First-principles data

crystal & system & method & remark & smallest bond length d(Hf–O) [Å] & longest Hf–O bond [Å] & Hf–N bond length to the adsorbate [Å] \\
\hline
amorphous HfO$_{2}$ with 6.7 OH groups/nm² & surface Hf atom (bonded to 6 O, and to N of the adsorbate; 3.2 Å below the adsorbate-free surface's top heavy atom) beside intact adsorbed NH3, 0.84 nm⁻² coverage & r2SCAN+rVV10 & one small patch, and a learned potential made the glass & 2.01 & 2.26 & 2.42 \\